| crystal | symmetry | system | method | remark | result |
|---|---|---|---|---|---|
| MoO2(NH3)Cl*-to-MoO2(HCl)(NH2)* conversion on Mo/N-terminated beta-Mo2N(001) | - | - | optB88-vdW//rev-vdW-DF2 | this method puts whole depositions too far uphill; a bond is so stretched that an adsorbate may be little more than its pieces | ΔE_rxn (species adsorbed separately) 1.49 eV |
| AlN (wurtzite), Zn content 4.17% and V content 2.08% of cation sites | - | fully relaxed, one Al45Zn2VN48 SQS, uniform switching through the layered hexagonal (P6_3/mmc) structure | HSE06 on r2SCAN+rVV10 geometries | - | calculated band gap (at the transition state) 1.69 eV |
| AlNi | #221 | Zn atom occupying a Ni lattice site | PBEsol on r2SCAN geometries | not checked against measurements | defect formation energy of dissolved Zn, chemical potentials fixed by bulk Zn and bulk Ni 1.42 eV |
| addition channel of the gas-phase MoO2F2 + CH3OH reaction leading to Mo(OHCH2O)(OH)F2 | - | - | ωB97M-V//ωB97X-D3(BJ) | not checked against measurements | heat of reaction ΔH at 298 K 25.5 kJ/mol; Gibbs free energy of reaction at 100 °C and 1 bar 80.7 kJ/mol; Gibbs free energy of reaction at 200 °C and 1 bar 95.6 kJ/mol; Gibbs free energy of reaction at 300 °C and 1 bar 110.2 kJ/mol; Gibbs free energy of reaction at 400 °C and 1 bar 124.6 kJ/mol |
| Ge–Si bond cleavage in GeH3-SiH3 (a cluster model of SiGe) by HF2⁻ in aqueous solution | - | direct mechanism with no adduct intermediate, 3 additional explicit waters, etchant concentration 1 mol/L | ωB97M-V/C-PCM//B3LYP-D4 | this method missed its lab check | G_rel of the reactant complex (RC) at 25 °C, with the infinitely separated reactants set to zero 36.3 kJ/mol; ΔG_TS vs. isolated reactants (Ge–F formation + Ge–Si scission + H transfer, T = 25 °C) 166.7 kJ/mol; Gibbs free energy of the product complex relative to the separated reactants at 25 °C 17.9 kJ/mol |
| amorphous InGaZnO4 of low density (4.75 g/cm³) | - | Ga atom (bonded to 4 O; 3.24 Å from the defect) at an O vacancy (charge +2; the missing O was bonded to 1 In and 2 Zn; nearest metals In at 2.3 Å, Zn at 2.5 Å, Zn at 2.8 Å, Ga at 3.2 Å and Ga at 3.4 Å) | HSE06 on r2SCAN geometries | such values missed their lab check; a learned potential made the glass | gallium-71 quadrupolar coupling C_Q 23.6 MHz |
| single Co atom on suspended single-layer GaSe with one V_Se in the top face | - | - | rev-vdW-DF2 on r2SCAN+rVV10 geometries | not checked against measurements; a trap on the path costs more to leave; from below, a trap on the path costs more to leave; leaving the opening costs more | ΔE‡ for downward passage through the sheet, relative to the landing site on the upper face 0.98 eV; activation energy for passing through the sheet from below, starting from the landing site 0.13 eV |
| beta-Si3N4 | - | Sb atom occupying a N lattice site, N sublattice position coordinated by 3 Si atoms, mean separation 1.74 Å, total spin magnetization 1 μB (charge state +1), 0 μB (charge state 0) | HISS | it has rearranged away from the named sites; one charge is never the lowest (negative U); such values missed their lab check | vertical emission energy for recombination of a conduction band electron with the defect in charge state +1 3.03 eV; vertical absorption energy for exciting an electron from the defect at charge 0 to the conduction band 5.67 eV; E_em for hole capture at q = 0 (vertical, if radiative) 0.96 eV; vertical photoionisation energy for hole release from charge state +1 3.59 eV |
| 3C-GaP | - | Sb atom occupying a Ga lattice site, q = +2, without phonon-carrier scattering | PBEsol (partly with r2SCAN force constants) + T-matrix and Boltzmann transport | the same calculation in r2SCAN missed its lab check on dopants that give free carriers; the defect's scattering is probably a little low | defect concentration at which κ_latt(300 K) is 10% below its defect-free value 9e+18 cm^-3; defect concentration at which κ_latt(300 K) is 50% below its defect-free value 1.4e+20 cm^-3 |
| (3-dimethylaminopropyl)dimethylindium adsorbed on fluorinated bixbyite In2O3(111), with 10.1 F per nm² | - | coverage 0.56 × 10¹⁴ cm⁻², molecular state | ωB97M-V//r2SCAN+rVV10 | not checked against measurements; partly dissociated, with a bond stretched by over 18%; one of several forms of this termination; a bond of the surface opens | E_ad (negative values indicate attraction to the surface) -2.43 eV |
| gaseous TiFCl | - | name: chlorofluorotitanium | B2GP-PLYP-D3(BJ)//ωB97X-D3(BJ) | - | IP_vert 8.19 eV |
| freestanding HfO2 membrane with (111) faces and 5 cation layers, derived from the monoclinic P21/c polymorph | - | clean film held at +3% biaxial lattice strain | r2SCAN+rVV10 | not checked against measurements; the k-mesh can miss a band edge | ionisation energy (mean of both faces) 7.06 eV; χ (mean of both faces) 2.54 eV; calculated band gap (counting any surface states) 4.52 eV |
| diamond (C) | - | substitutional Te atom, net charge +2 per defect, number density 1 x 10^20/cm^3, scattering by free charge carriers excluded | r2SCAN + T-matrix and Boltzmann transport | this method missed its lab check on dopants that give free carriers | phonon thermal conductivity degradation (T = 300 K) 81 %; additional thermal resistivity at 300 K 1.8 m K/kW |
| an extra Ni atom in hydrogenated amorphous silicon nitride (SiN:H) with 20% H | - | charge +2, mean over cells' lowest sites | r2SCAN | the glass is a bond-switching model; the guest binds to a flaw of the glass in some cells | net atomic charge of Ni from Bader analysis 1.04 e; M_tot 2 μB |
| amorphous SiO2 with 4.1 OH per nm², carrying the product of O-H* + Ru(dmpd)2 → O-Ru(dmpd)* + Hdmpd | - | reaction Ru(dmpd)* + H2 → RuH(dmpd)* + H* (with that H on an atom that held the fragment), 1.45 nm² periodic slab, gas held at 10 Pa | transition-state theory on ωB97M-V//r2SCAN+rVV10 | not checked against measurements; one patch of a glass that a learned potential made; the precursor's own reaction is doubtful; the slab has a lower form | log k (base 10, k in s⁻¹) for the surface reaction from the adsorbed state at 250 °C 6.3 |
| one Ag atom on free-standing monolayer 1H-WS2 with O in place of one S of the upper face | - | - | HSE06+rVV10 on r2SCAN+rVV10 geometries | not checked against measurements | ΔE‡ for downward passage through the sheet, relative to the landing site on the upper face 6.94 eV; activation energy for passing through the sheet from below, starting from the landing site 6.89 eV |
| the reaction H2* → 2 H* on Mo(110) precovered with 2.9 (CH3)3CN per nm² | - | 1.75 nm² cell | r2SCAN+rVV10//rev-vdW-DF2 | not checked against measurements; an adsorbed state may be short-lived; it may split as it lands | ΔE_rxn (species adsorbed separately) -1.29 eV |
| CH3CC/Ir(111) | - | - | RPBE//rev-vdW-DF2 | the same calculation in rev-vdW-DF2 missed its lab check | reaction energy of formation from gaseous CH4 and gaseous H2 3.76 eV |
| gaseous TeHF | - | name: fluorohydridotellurium | ωB97M-V//ωB97X-D3(BJ) | - | adiabatic electron affinity (EA_a) 1.18 eV |
| gas-phase reaction SnF(OH)3 → Sn(OH)3 + F | - | - | a collision-limit estimate on PBE0-D3(BJ) | not checked against measurements | log₁₀ of the upper-bound high-pressure-limit rate coefficient in s⁻¹ at 200 °C -33.3; log₁₀ of the upper-bound high-pressure-limit rate coefficient in s⁻¹ at 300 °C -24.6; log₁₀ of the upper-bound high-pressure-limit rate coefficient in s⁻¹ at 400 °C -18.5 |
| amorphous Al2O3 with 7.2 OH/nm² | - | reaction SiH3Cl → SiH3* + Cl*, cell footprint 1.11 nm² | rev-vdW-DF2//r2SCAN+rVV10 | r2SCAN+rVV10 missed its lab check on barriers; a lower path may exist; one patch of a glass that a learned potential made; the slab has a lower form | transition-state energy relative to the separated reactants 0.30 eV |
| Y2O3 in the amorphous state | - | reaction Y-O + HF → Y-F + H-O of one molecule with one Y-O bond, at one 2.19 Å bond picked as typical, with the attacked Y bonded to 6 O, and the leaving O to 4 Y at angles of 107°, 110° and 133° to the bond, in the product | r2SCAN+rVV10 | a learned potential made the glass; other bonds change too; the molecule falls apart with no barrier; the attacked bond doesn't fully break | Bader charge on the attacked Y atom 2.18 e; Bader charge of the leaving oxygen -1.42 e; q_Bader(F of the molecule) -0.85 e; atoms-in-molecules (AIM) net charge of the transferred hydrogen 0.61 e |
| Lu/Ta co-substituted Pca2₁ ZrO2 (Lu on 6.25% of cation sites, Ta on 6.25% of cation sites) | - | fully relaxed, one Zr28Lu2Ta2O64 SQS, uniform shift-across (SA) switching path through Pbcm, O passing through the cation planes | r2SCAN+rVV10 | - | average anion displacement during polarization switching, measured against the cations 0.697 Å; anion effective charge Z_eff averaged over its displacement -2.02 e |
| fluorinated anatase TiO2(001), with 4.7 terminal F per nm² | - | etch step HCl(g) → Cl (on 1 Ti) + H (on 1 O) (HCl splitting its H-Cl bond, starting over Ti and O), simulation cell with a 1.28 nm² cross-section parallel to the surface | HSE06-D3(BJ)//r2SCAN+rVV10 | not checked against measurements | ΔE‡ relative to the adsorbed state 0.19 eV; transition-state energy relative to the separated reactants 0.01 eV; transition-state energy relative to the final state, E_TS − E_FS 0.61 eV; overall energy barrier (largest energy rise from any state to any later state) 0.19 eV |
| wurtzite GaN with Hf on 6.25% of the cation sites and compensating vacancies on 2.08% of the cation sites | - | stress-free, one quasi-random Ga44Hf3N48 cell | PBEsol | the same calculation in r2SCAN+rVV10 missed its lab check | ε_xx^∞ (x ⊥ c) 5.99; ε_∞,∥ 6.18 |
| clean Co(0001) | - | reaction Ru(EtCp)2 → C14H17Ru* + H* (by C-H scission; Ru(EtCp)2 = bis(ethylcyclopentadienyl)ruthenium) at a full inhibitor layer of bis(dimethylamino)dimethylsilane (bound by SiMe2(NMe2)2 → SiC6H17N2* + ½ H2; 0.7 per nm²), 1.47 nm² periodic slab, gas held at 10 Pa | transition-state theory on optB88-vdW//r2SCAN+rVV10 | not checked against measurements; the inhibitors move aside, over an unknown barrier; with estimated vibrations | log10 of the probability of reaction per gas-surface collision at 250 °C 0.0 |
| the reaction CH3CCH3* → CH3CCH2* + H* on Al-terminated Al3Ti(110) | - | - | r2SCAN+rVV10//rev-vdW-DF2 | not checked against measurements | ΔE_rxn (species adsorbed separately) 0.30 eV |
| Co(CH2CHCH2)(CO) adsorbed on Al/Co-terminated CoAl(110) | - | - | RPBE//rev-vdW-DF2 | the same calculation in rev-vdW-DF2 missed its lab check | formation energy relative to Co(s), CH4(g), H2O(g) and H2(g) 5.42 eV |
| Ti(cyclo[CCHCHCHCH])Cl3 adsorbed on Si-terminated C49-TiSi2(021) (axes a < c < b) | - | - | RPBE//rev-vdW-DF2 | the same calculation in rev-vdW-DF2 missed its lab check | formation energy relative to Ti(s), CH4(g), HCl(g) and H2(g) 2.59 eV |
| gaseous MnMe(CO)4 | - | name: tetracarbonyl(methyl)manganese | ωB97M-V//ωB97X-D3(BJ) | not checked against measurements | IP_vert 8.36 eV; electron affinity (vertical) 1.47 eV; adiabatic electron affinity (EA_a) 1.79 eV; vertical detachment energy of the anion 2.19 eV |
| dangling bond on an N atom bonded to two Si, near the Si2N2O–Si(001) interface | - | 4.6 Å into the amorphous Si2N2O from interface 1, total charge 0, reaction: N-H + H′2 → N-H′ + HH′ | r2SCAN+rVV10 | one path at one site in one model; more than one step, with one saddle converged; not checked against measurements | E_a,fwd 1.59 eV; back-reaction barrier, E_b,rev 1.59 eV |
| single Ni adatom on monolayer h-BN | - | unreacted with the surface | HSE06+D3(BJ)//r2SCAN+rVV10 | the same calculation in r2SCAN+rVV10 missed its lab check | energy gain on adsorption of an isolated atom, E(slab) + E(free atom) − E(adatom/slab) 0.23 eV |